Computed values

| Crystal | Symmetry | Case | Theory | Remark | Result |
|---|---|---|---|---|---|
| cubic TiMo2Al (110) surface | F-43m | 8.8 Å slab | DFT (PBEsol) | - | density of states within about 0.2 eV of the Fermi level 0.747 states/eV per atom |
| tetragonal Ba2VO4 (001) surface | I4/mmm | 6.6 Å slab | DFT (PBEsol) | - | density of states within about 0.2 eV of the Fermi level 0.472 states/eV per atom; spin polarisation near the Fermi level 81.62 %; largest spin moment on one atom 0.523 μB |
| rhombohedral Zr2TiVC4 (11-20) surface | R3m | 7.9 Å slab | r2SCAN meta-GGA | - | density of states within about 0.2 eV of the Fermi level 0.308 states/eV per atom |
| Sr2IrN2 | I4/mmm | - | r²SCAN+SOC | - | density of states within about 0.2 eV of the Fermi level 0.675 states/eV per atom |
| monoclinic Pd2Ag5 (001) surface | C2/c | 7.3 Å slab | DFT (PBEsol) | doubtful | density of states within about 0.2 eV of the Fermi level 0.300 states/eV per atom |
| tetragonal LaFeIrSi2 (100) surface | I-4m2 | 8.1 Å slab | r2SCAN meta-GGA | - | density of states within about 0.2 eV of the Fermi level 0.498 states/eV per atom; spin polarisation near the Fermi level -11.94 %; largest spin moment on one atom 2.435 μB |
| orthorhombic ZrCoGe (001) surface | Pnma | 10.7 Å slab | DFT (PBEsol) | - | density of states within about 0.2 eV of the Fermi level 0.922 states/eV per atom |
| tetragonal CrAl4 (100) surface | I4/m | 9.7 Å slab | r2SCAN meta-GGA | - | density of states within about 0.2 eV of the Fermi level 0.385 states/eV per atom; spin polarisation near the Fermi level -10.28 %; largest spin moment on one atom 3.558 μB |
| Nb2Fe | I4/mmm | - | N12 | - | density of states within about 0.2 eV of the Fermi level 0.898 states/eV per atom; mean Fermi velocity 3.375 10⁵ m/s; spin polarisation near the Fermi level 38.84 %; largest spin moment on one atom 1.198 μB |
| orthorhombic TiAl2 | Pmmn | - | WC | - | density of states within about 0.2 eV of the Fermi level 0.716 states/eV per atom |
| tetragonal VMn2Zn (110) surface | P4/mmm | 6.2 Å slab | DFT-LDA | doubtful | density of states within about 0.2 eV of the Fermi level 0.898 states/eV per atom; spin polarisation near the Fermi level -27.87 %; largest spin moment on one atom 2.552 μB |
| Hf2PdSi2 | C2/m | (100) surface, 17.9 Å film | HISS | - | density of states within about 0.2 eV of the Fermi level 0.281 states/eV per atom |
| tetragonal HfTa4C5 (110) surface | I4/m | 10.0 Å slab | DFT (PBEsol) | - | density of states within about 0.2 eV of the Fermi level 0.371 states/eV per atom |
| tetragonal MgYPd2 | P4/mmm | - | TASK | - | density of states within about 0.2 eV of the Fermi level 0.333 states/eV per atom; mean Fermi velocity 8.076 10⁵ m/s |
| CrPd2Au6 | C2/m | - | r2SCAN meta-GGA | not the ground state | density of states within about 0.2 eV of the Fermi level 0.390 states/eV per atom; spin polarisation near the Fermi level 24.34 %; largest spin moment on one atom 3.834 μB |
| tetragonal BaIr4Si4 (001) surface | I4/m | 8.2 Å slab | r²SCAN+SOC | - | density of states within about 0.2 eV of the Fermi level 0.490 states/eV per atom |
| tetragonal Hf2PdGe2 | P4/mbm | - | DFT (PBEsol) | - | density of states within about 0.2 eV of the Fermi level 0.406 states/eV per atom; shear modulus (Hill average) 80.10 GPa; Young's modulus (Hill average) 205.6 GPa; elastic constant C11 241.5 GPa; elastic constant C12 113.6 GPa; elastic constant C13 121.4 GPa |
| HfPt3Pd4 | Immm | (010) surface, 9.9 Å film | DFT-LDA | - | density of states within about 0.2 eV of the Fermi level 0.865 states/eV per atom |
| hexagonal Mo2Ru3Ni | P-6m2 | - | r2SCAN meta-GGA | - | density of states within about 0.2 eV of the Fermi level 0.969 states/eV per atom; spin polarisation near the Fermi level -15.71 %; largest spin moment on one atom 0.663 μB |
| WPd5Cu4 | P4/mmm | (110) surface, 3.9 Å film | DFT (PBEsol) | - | density of states within about 0.2 eV of the Fermi level 0.802 states/eV per atom |
| AgSn4Se5 | I4/m | (110) surface, 19.6 Å film | DFT (PBEsol) | - | density of states within about 0.2 eV of the Fermi level 0.355 states/eV per atom |
| orthorhombic HfNb2P (010) surface | Cmcm | 9.8 Å slab | HSE06 hybrid DFT | - | density of states within about 0.2 eV of the Fermi level 0.596 states/eV per atom |
| orthorhombic ZnSn4 | Ccce | - | SG4 | doubtful | density of states within about 0.2 eV of the Fermi level 0.407 states/eV per atom |
| hexagonal Zr2TiAl3 (10-10) surface | P6_3/mmc | 14.0 Å slab | rev-vdW-DF2 | - | density of states within about 0.2 eV of the Fermi level 1.088 states/eV per atom |